| Compound | Symmetry | System | Theory | Remark | Result |
|---|---|---|---|---|---|
| amorphous SiO2 with 4.1 OH per 100 Å² of surface | - | reaction SiMe2(nBu)(NMe2) → SiC8H21N(H)* (in which the surface's O-H bond parts, with what it took from the surface in brackets; SiMe2(nBu)(NMe2) = butyl(dimethylamino)dimethylsilane), 1.45 nm² cell | HSE06-D3(BJ)//r2SCAN+rVV10 | r2SCAN+rVV10 missed its lab check on barriers; one patch of a glass that a learned potential made; the saddle may be that of another motion; the slab has a lower form | activation barrier (from the adsorbed state) 0.36 eV; transition-state energy (relative to the separated reactants) -0.93 eV |
| Si(100)-(2×1), with one H on each dimer atom | - | etch step (*Si)2(*SiH)GeF + HF(g) + H2O(g) → (*Si)2GeF2 + *SiH2 + H2O(g) (HF breaking the Ge-Si dimer bond, with H2O as the proton's relay; Ge in place of the reacting Si atom), 1.18 nm² cell | HSE06-D3(BJ)//r2SCAN+rVV10 | not checked against measurements | co-adsorption energy of both molecules before reaction (negative if bound) -0.86 eV; reaction energy (from the separated reactants to the separated products) -0.52 eV; reaction energy (from the separated reactants to the adsorbed products, before desorption) -0.80 eV; desorption energy of the gaseous product 0.28 eV |
| amorphous In-Zn oxide (In:Zn = 1:3) | - | O atom (neighbours Zn at 1.99 Å (which has 3 O), Zn at 2.02 Å (4 O), In at 2.13 Å (6 O), In at 2.30 Å (6 O)), defect-free, quenched sample 4 | r²SCAN | not checked against measurements; a learned potential made the glass | initial-state O 1s binding-energy shift (relative to its element's mean in the defect-free film) 0.48 eV |
| one Mg atom on free-standing monolayer h-BN with a 21.8° tilt boundary of pentagons and heptagons, with B-B bonds | - | where it lands from above, in a periodic sheet of 96 atoms | r2SCAN+rVV10 | the cell has a second, opposite boundary | highest filled level relative to the vacuum (on the atom's side) -4.54 eV; lowest empty level relative to the vacuum (on the atom's side) -2.38 eV |
| the aqueous cleavage of the Si-N bond of Si(NH2)2F-NHSiH3 (a cluster model of silicon nitride) by water (helped by NH3) | - | 3 further explicit waters, etchant at 1 mol/L, associative path | r2SCAN-D4/SMD//B3LYP-D4 | this method missed its lab check | Gibbs energy of the fourth intermediate relative to the separated reactants (adduct, 25 °C) 4.0 kJ/mol; Gibbs energy of the fifth transition state relative to the separated reactants (Si-N breaks, 25 °C) 17.9 kJ/mol; Gibbs energy of the product complex relative to the separated reactants (25 °C) -49.1 kJ/mol |
| loss of hydrogen to the surface, cyclo[CH2CH2CH2CH2CH]* → cyclo[CH2CH2CH2CHCH]* + H*, on Ni-terminated δ-Ni2Si(100) (axes b < a < c) | - | - | rev-vdW-DF2 | - | C-H distance in the transition state (breaking bond) 1.45 Å; magnitude of the transition state's imaginary frequency (rigid slab) 669 cm-1; net Bader charge on the adsorbate in the transition state -0.09 e; zero-point correction to the forward barrier -0.10 eV |
| β-silicon nitride | - | Ge atom occupying a Si lattice site (Ge_Si), charge -2, Ge relaxed off the site, like an interstitial beside a vacancy, no free-carrier scattering, 1e20 defects/cm³, 300 K, relaxation-time approximation | PBEsol (partly with r2SCAN force constants) + T-matrix and Boltzmann transport | the same calculation in r2SCAN missed its lab check on dopants that give free carriers; the defect's scattering is probably a little low; may not be converged in the phonon mesh; this method makes the pure crystal's conductivity far too high | phonon frequency (below which 50% of the heat is carried) 2.6 THz; phonon mean free path (below which 50% of the heat is carried) 260 nm |
| the aqueous cleavage of the Ga-Sb bond of Ga(OH)2(H2O)-SbH2 (a cluster model of GaSb) by water | - | 3 further explicit waters, in pure water, hydrolysis | ωB97M-V/SMD//B3LYP-D4 | this method missed its lab check; the metal has fewer neighbors than in many solids, so may react far more easily than its film; the metal may hold too few waters; ωB97M-V's barriers on metals are below measured ones | gas-phase electronic part of the Gibbs energy barrier at 25 °C 157.7 kJ/mol; continuum solvation part of the Gibbs energy barrier at 25 °C -40.5 kJ/mol; zero-point part of the Gibbs energy barrier at 25 °C -15.8 kJ/mol; thermal enthalpy part of the Gibbs energy barrier at 25 °C -1.4 kJ/mol; entropic (-TΔS) part of the Gibbs energy barrier at 25 °C 3.9 kJ/mol |
| ordered Hf0.5Zr0.5O2 | Pc | O–H complex (O_i–H_i), polar orthorhombic phase, Hf and Zr in alternate (001) planes, charge -3, C1 symmetry, atom: the defect's H, with 2 Zr, 1 Hf and 5 O as neighbours | r²SCAN | - | on-site force constant (stiffest axis, with all other atoms held) 9.87 eV/Å²; on-site force constant (middle axis, with all other atoms held) 5.51 eV/Å²; on-site force constant (softest axis, with all other atoms held) 3.44 eV/Å²; harmonic zero-point energy with H less that with D 68 meV |
| acid ionization reaction C4H5O6⁻(aq) ⇌ H⁺(aq) + C4H4O6²⁻(aq) | - | ligand, in any protonation state: L-tartrate | PBE0-D3(BJ)/SMD//B3LYP-D4 with 12 explicit outer waters | the method's mean absolute error on like measurements is 1.6 log units | pKa at 25 °C 3.6 |
| Pb2ZrTiO6 (PZT 50/50) | R3m | F in an interstitial position (F_i) | HSE06 | a lower state may be missing; a further charge may be stable; this method missed its lab check | lowest stable charge -1 e |
| fluorinated wurtzite ZnO(10-10), with 11.9 F per nm² | - | surface F atom (bonded to 2 Zn, and to Mo of the adsorbate; 0.1 Å below the adsorbate-free surface's top heavy atom) beside reacted MoO2Cl2 (split into ClMoO2 (on F, O and Zn) and Cl (on Zn)), coverage 0.75 per nm² | r2SCAN on r2SCAN+rVV10 geometries | the surface is metastable, as it has a lower form; other products may be lower | Bader charge of F (ground state) -0.77 e; Bader charge of F (with the core hole, counting its charge) -0.05 e |
| decomposition of surface-bound CH3OH to surface-bound CH3O and H on Rh(111) with 9.9 coadsorbed CO per nm² | - | 1.01 nm² cell | harmonic transition-state theory on RPBE//rev-vdW-DF2 | the barrier may be too high, as the path starts above the reactants' lowest state; the reactant is unbound in this method, so this means little | log10 of the forward rate constant in s⁻¹ (200 °C) -1.1; log10 of the forward rate constant in s⁻¹ (300 °C) 1.3; log10 of the forward rate constant in s⁻¹ (400 °C) 3.0 |
| alpha-alumina | - | N–C complex (N_O–C_O), charge +2, spin 1/2, about C1 symmetry, nucleus: Al with 4 O at 1.78 to 2.06 Å, 1 N at 1.97 Å and 1 C at 2.14 Å, 2.14 Å from the atom with the most spin | r2SCAN on HSE06 geometries | the isotropic part lacks core polarization | isotropic ²⁷Al hyperfine coupling a -3.82 MHz; axial ²⁷Al hyperfine coupling b (A∥ = a + 2b) 4.18 MHz |
| amorphous Ta2O5 with 4.7 OH per 100 Å² of surface | - | reaction O-H* + MoO2Cl2 → O-MoO2Cl* + HCl at a full inhibitor layer of (dimethylamino)trimethylsilane (bound by SiMe3(NMe2) + H* → SiC3H9* + C2H7N; 3.9 per nm²), 1.27 nm² cell, gas at 10 Pa | transition-state theory on HSE06-D3(BJ)//r2SCAN+rVV10 | not checked against measurements; from a constrained structure, not a true saddle; one patch of a glass that a learned potential made; the constraint may raise the top; the slab has a lower form; the true top may be higher; with estimated vibrations | Arrhenius activation energy of the reaction from the adsorbed state (400 °C) 2.49 eV; log10 of the rate constant of the reaction from the adsorbed state in s⁻¹ (400 °C) -7.8; log10 of the reaction probability per collision (400 °C) -21.3 |
| decomposition of surface-bound CH3CH2OH to surface-bound CH3CH2O and hydrogen adatom on W(110) | - | - | RPBE//rev-vdW-DF2 | not checked against measurements | reaction energy (each species adsorbed separately) -1.25 eV |
| gas-phase ion-pair formation e⁻ + InMe2Et → InMeEt⁺ + CH3⁻ + e⁻ | - | - | PBE0-D3(BJ)//ωB97X-D3(BJ) | not checked against measurements | thermochemical threshold energy at 0 K 8.38 eV |
| the aqueous conversion of [Zn(C4H5O6)(H2O)4]⁺ (octahedral, singlet, ligand bound by 1 alcohol OH and 1 carboxyl O, protonated at alcohol O, carboxyl O and coordinated alcohol O) to [Zn(C4H5O6)(H2O)5]⁺ (octahedral, singlet, ligand bound by 1 carboxyl O, protonated at alcohol O ×2 and carboxyl O) | - | balanced by liquid water; ligand, in any protonation state: L-tartrate | ωB97M-V/SMD//B3LYP-D4 with 12 explicit outer waters and a learned potential's vibrations | not checked against measurements; unsure by about 10 kJ/mol | standard Gibbs energy change at 25 °C 18.0 kJ/mol |
| Mo(110), with half a layer of O in threefold hollows (2×1) | - | C atom (in CH3; bonded to 3 H, and to 3 Mo of the surface) of reacted AlMe2(OiPr) (split into C4H10AlO (on Mo and O) and CH3 (on Mo)), coverage 0.89 per nm² | RPBE ΔSCF on r2SCAN+rVV10 geometries | its lab check passed, but had no case like this; other products may be lower | core-level C 1s binding energy (from the Fermi level, calibrated to one measured line) 283.91 eV |
| Al occupying a Ni site at the coincidence-site-lattice Σ5 (310)[001] symmetric tilt boundary in fluorite NiSi2 | - | one solute atom per 0.92 nm² | RPBE | not checked against measurements; the fracture surfaces are metastable; the cut leaves faces that lie above the crystal's plain ones | Rice-Wang change in the work of separation per solute atom (negative if embrittling) (solute left where the cleavage finds it) -0.12 eV |
| gaseous IrF4⁻ | - | triplet, anion of: iridium tetrafluoride | ωB97M-V//ωB97X-D3(BJ) | the singlet is spin-contaminated, so the true gap is probably about twice this | electronic energy of the singlet relative to the triplet 0.37 eV |
| gaseous IrO4 | - | name: iridium tetroxide | CCSD(T)//ωB97X-D3(BJ) | not checked against measurements; a large triples correction | vertical ionization energy 9.61 eV; adiabatic ionization energy 9.75 eV; vertical electron affinity 2.73 eV; anion vertical detachment energy 3.14 eV |
| the reaction Ru(acac)* + O* → Ru(CH3C(O)CHC(CH2)O)* + OH* on Ru(10-11) | - | acac: acetylacetonate | harmonic transition-state theory on optB88-vdW//rev-vdW-DF2 | the same calculation in rev-vdW-DF2 missed its lab check on barriers; close to its periodic image, so may depend on the cell's size; the barrier may be too low, as DFT didn't follow the whole path | log10 of the forward rate constant in s⁻¹ (200 °C, per site at unit coverages) 1.9; log10 of the forward rate constant in s⁻¹ (300 °C, per site at unit coverages) 3.8; log10 of the forward rate constant in s⁻¹ (400 °C, per site at unit coverages) 5.1 |
| m-HfO2 (011) slab in vacuum (P21/c, 8 cation layers) | - | with 3 NH3 taken up on each face per 37 Å² cell | r2SCAN+rVV10 | not checked against measurements; sensitive to the arrangement of H | mean bond length of NH2 bound to 1 cation (at the face with the lower vacuum level) 2.18 Å; mean Bader charge of NH2 bound to 1 cation (at the face with the lower vacuum level) -0.67 e; mean bond length of NH3 bound to 1 cation (at the face with the lower vacuum level) 2.39 Å; mean Bader charge of NH3 bound to 1 cation (at the face with the lower vacuum level) 0.03 e; mean bond length of O bound to 3 cations (at the face with the lower vacuum level) 2.10 Å; mean Bader charge of O bound to 3 cations (at the face with the lower vacuum level) -1.31 e |